{"formula": "Nb substituting for Al at the Σ5 (310)[001] symmetric tilt grain boundary in RhAl with the CsCl structure", "case": "solute concentration at the boundary of 1 atom/0.84 nm²", "xc": "RPBE", "remark": "not checked against measurements", "E_seg at the most stable segregation site, relative to a substitutional site in bulk RhAl (negative if bound) [eV]": -0.94}